Simulation summary

HSE06 predicts that Ni2O3 (Fdd2) has an atomic volume of 8.8 A^3/atom.

r2SCAN gives Fe2Pd3Al6 (P-3m1) an atomic volume of 14.3 A^3/atom.